Calculated properties

Crystal & Symmetry & System & Functional & Remark & Highest-frequency Γ mode without LO–TO splitting [cm-1] \\
\hline
In$_{2}$AlRbI$_{6}$ & R3, #146 & - & PET-MAD-S 1.6 (machine-learned potential) & without LO-TO splitting & 202 \\
Ga$_{4}$InP$_{3}$Sb$_{2}$ & R3m, #160 & (0001) biaxial strain, ε = -1.5% & DFT (PBEsol) & without LO-TO splitting & 358 \\
TiMo5 & Cmmm & - & HSE03 & without LO-TO splitting & 298 \\
NbO & Pm-3m, #221 & - & optB88-vdW & without LO-TO splitting & 450 \\
Ga3NPSb & P3m1 & - & PET-MAD-S 1.6 (machine-learned potential) & without LO-TO splitting & 572 \\
AlFe$_{2}$Zr$_{2}$ & Immm, #71 & under uniaxial strain of +3% in the [100] direction, other dimensions fixed & DFT (PBEsol) & without LO-TO splitting & 322 \\
InAl3Ga3P4Sb3 & Cm & -1.5% biaxial strain in the (001) plane & SevenNet-0+D3(BJ) (machine-learned potential) & without LO-TO splitting & 429 \\
MnGa2S4 & I-4 & -3% biaxial strain in the (001) plane & SevenNet-0 (machine-learned potential) & without LO-TO splitting & 316 \\
AlZn$_{3}$Ni$_{4}$ & I4/mmm, #139 & pressure: 5 GPa & DFT (r2SCAN) & without LO-TO splitting & 352 \\
CsHSe & P21/m & - & DFT (r2SCAN) & without LO-TO splitting & 2371 \\
Zn$_{5}$SeTe$_{4}$ & I-4m2, #119 & - & DFT (r2SCAN) & without LO-TO splitting & 210 \\
SnHg$_{2}$GeP$_{4}$ & I-4, #82 & - & DFT (r2SCAN) & without LO-TO splitting & 364 \\
Cu2SiO3 & Cmc21 & -0.8% biaxial strain in the (100) plane & PET-MAD-S 1.6+D3(BJ) (machine-learned potential) & without LO-TO splitting & 1157 \\
InCdSbTe & R3m, #160 & - & DFT (r2SCAN) & without LO-TO splitting & 178 \\
CuBaGe$_{3}$ & I4mm, #107 & constrained to the BaAuGe$_{3}$ lattice & MACE-MPA-0 (machine-learned potential) & without LO-TO splitting & 150 \\
AgScSSe & Cm, #8 & - & MACE-MPA-0 (machine-learned potential) & without LO-TO splitting & 270 \\